Simulation summary

When cesium samarium tungsten oxide (CsSmW2O8) (P-3m1, #164) is calculated with HSE06 hybrid DFT (remark: 4f levels left out), the theoretical direct gap Eg^dir is 6.25 eV, the bandgap calculated with spin–orbit coupling (SOC) is 6.05 eV and the theoretical spin-orbit-corrected direct band-gap energy is 6.11 eV.
We ran r2SCAN meta-GGA on CaAg4ZnIn2 (R-3m) and found that its ħω_p (intraband, unscreened) is 6.58 eV, its smallest eigenvalue of the unscreened plasma frequency tensor is 5.79 eV, its ħω of the lowest plasmon is 10.22 eV, its plasmonic quality factor −ε1/ε2 at 633 nm is 0.80, its solar absorptance αs (opaque) is 25 % and its fraction of daylight transmitted by a 10-nm-thick film is 25 %.
We ran r2SCAN meta-GGA on zirconium carbide (Zr6C5) (C2/m, #12) (remark: metallic, and in good metals electrons carry most of the heat) and found that its κel at 300 K from the Wiedemann–Franz relation is 36 W/mK, its B/G ratio is 1.30, its longitudinal wave velocity is 7.79 km/s, its vt is 4.80 km/s, its mean acoustic wave velocity is 5.29 km/s, its TD is 649 K and its theoretical minimum κL is 1.6 W/mK.
We ran r2SCAN meta-GGA on cobalt zinc boride (Co2Zn2B) (P4/mbm, #127) and found that its abs(CQ) for Zn is 20.5 MHz, its Zn NQR frequency ν_NQR (highest line) is 5.61 MHz, its electric field gradient Vzz at B is 2.25 ×10²¹ V/m², its ηQ(B) is 0.00, its abs(CQ) for B is 2.21 MHz and its B NQR frequency ν_NQR (highest line) is 1.10 MHz.
When zirconium gallium phosphide (Zr2GaP) (Cmcm, #63) is calculated with r2SCAN meta-GGA, the bulk modulus K is 129 GPa.
We ran r²SCAN+U on barium copper nickel fluoride (BaCuNiF7) (C2, #5) and found that its elastic stiffness constant C11 is 141 GPa, its elastic stiffness constant C12 is 42.6 GPa, its elastic stiffness constant C13 is 46.8 GPa, its elastic stiffness constant C22 is 106 GPa, its elastic stiffness constant C23 is 55.8 GPa and its elastic stiffness constant C33 is 95.3 GPa.
We ran r²SCAN+rVV10 on Y4IrTeSe2 (P2/m) and found that its ρλ along the worst axis is 106 ×10⁻¹⁶ Ω m².
We ran r²SCAN+U on cesium manganese gallium fluoride (CsMnGaF6) (Imma, #74) and found that its electric field gradient Vzz at Cs is 0.62 ×10²¹ V/m², its ηQ(Cs) is 0.61, its abs(CQ) for Cs is 0.052 MHz, its Cs NQR frequency ν_NQR (highest line) is 0.011 MHz, its electric field gradient Vzz at Mn is -3.39 ×10²¹ V/m² and its ηQ(Mn) is 0.61.
We ran r2SCAN meta-GGA on thulium nickel phosphide (TmNiP) (P6_3/mmc, #194) and found that its perceptual lightness L* is 73, its redness (a*) is 4, its b* value is 18 and its C* (CIELAB color) is 19.
When Rb5NbS4F2 (Amm2, #38) is calculated with r²SCAN+rVV10, the theoretical band-gap energy is 2.96 eV.
We ran r²SCAN+rVV10 on yttrium tin telluride (YSnTe) (P4/nmm, #129) and found that its mean ε2 over 800–2500 nm (interband only, no Drude term) is 13.
When strontium arsenide (Sr2As) (Fm-3m, #225) is calculated with r²SCAN+rVV10, the average Bader volume of Sr is 23.5 Å^3 and the average Bader volume of As is 54.0 Å^3.
When Hf2SnN MAX phase (P63/mmc) is calculated with r2SCAN meta-GGA, the 5d orbital population per Hf atom (occupied states) is 2.9, the occupied Hf 5d band center relative to the Fermi level is -3.41 eV, the 5s orbital population per Sn atom (occupied states) is 1.3, the occupied Sn 5s band center relative to the Fermi level is -8.23 eV, the 5p orbital population per Sn atom (occupied states) is 2.7 and the occupied Sn 5p band center relative to the Fermi level is -3.91 eV.
When Ba3(Te2O5)(TeO3)Br2 (Pnma, #62) is calculated with r2SCAN meta-GGA, the convex hull distance ΔE_hull is 0.0 meV per atom, the cohesive energy of the solid is 4.44 eV per atom, the theoretical density is 5.19 g/cm³ and the formation energy E_f calculated with spin–orbit coupling (SOC) is -2.035 eV per atom.
When PdAg6Au (P-6m2) is calculated with r2SCAN meta-GGA, the N(EF) is 0.24 per eV per atom.
We ran r2SCAN meta-GGA on VCr2 (Cmcm) and found that its ρλ along the worst axis is 22.2 ×10⁻¹⁶ Ω m².